We ran HSE06-D3(BJ)//r²SCAN+rVV10 on tetrakis(dimethylamido)hafnium adsorbed on a full inhibitor layer of benzotriazole (bound by benzotriazole + OH* → C6H4N3* + H2O; 2.1 per nm²), less one molecule per cell, on a-SiO2 (4.1 OH/nm²) (1.45 nm² surface unit cell) (remark: not checked against measurements; one patch of a glass that a learned potential made; the reference layer relaxed to a lower form; the slab has a lower form) and found that its adsorption energy of the intact molecule, negative when bound is -0.85 eV. We ran optB88-vdW//r²SCAN+rVV10 on MoO2Br2 adsorbed on a full inhibitor layer of acetylacetone (enol) (bound by Hacac → C5H7O2* + ½ H2; 3.4 per nm²), less one molecule per cell, on bare TiN(100) (1.78 nm² cell) (remark: not checked against measurements; the adsorbed precursor is ionized, so this holds only at about one per cell) and found that its adsorption energy of the intact molecule, negative when bound is -1.12 eV. When WCl5 adsorbed on a full inhibitor layer of acetylacetone (enol) (bound by Hacac → C5H7O2* + ½ H2; 2.7 per nm²) on clean W(110) surface (1.48 nm² surface unit cell) is calculated with optB88-vdW//r²SCAN+rVV10 (remark: not checked against measurements; the adsorbed precursor is ionized, so this holds only at about one per cell), the adsorption energy of the intact molecule, negative when bound is -1.09 eV. When tetrakis(tert-butoxo)hafnium adsorbed on a full inhibitor layer of acetylacetone (enol) (bound by Hacac + NH2* → C5H7O2* + NH3; 3.4 per nm²) on a-Si3N4 with an areal density of 4.3 per nm² for NH2 and 4.3 per nm² for NH (1.16 nm² surface unit cell) is calculated with optB88-vdW//r²SCAN+rVV10 (remark: not checked against measurements; crowded by its periodic images; one patch of a glass that a learned potential made; the slab has a lower form), the adsorption energy of the intact molecule, negative when bound is -1.40 eV. We ran optB88-vdW//r²SCAN+rVV10 on tetrakis(ethylmethylamido)hafnium adsorbed on a full inhibitor layer of 3-hexyne (bound by hexyne → C6H9* + ½ H2; 3.2 per nm²) on clean Ru(0001) surface (1.57 nm² surface unit cell) (remark: not checked against measurements) and found that its adsorption energy of the intact molecule, negative when bound is -1.06 eV. We ran r²SCAN+rVV10 on 1-hexyne adsorbed on amorphous Al2O3 with 7.2 OH per nm² (1.11 nm² cell) (remark: not checked against measurements; includes a surface proton's move; one patch of a glass that a learned potential made; the slab has a lower form) and found that its adsorption energy of the intact molecule, negative when bound is -0.87 eV. We ran optB88-vdW//r²SCAN+rVV10 on dimethylbis(methylcyclopentadienyl)hafnium adsorbed on a full inhibitor layer of butanethiol (bound by BuSH + OH* → C4H9S* + H2O; 3.3 per nm²), less one molecule per cell, on a-HfO2 (6.7 OH/nm²) (1.19 nm² surface unit cell) (remark: not checked against measurements; one patch of a glass that a learned potential made) and found that its adsorption energy of the intact molecule, negative when bound is -1.17 eV. We ran optB88-vdW//r²SCAN+rVV10 on triethylaluminium adsorbed on clean Cu(111) surface (0.88 nm² surface unit cell) (remark: not checked against measurements; crowded by its periodic images) and found that its adsorption energy of the intact molecule, negative when bound is -1.10 eV.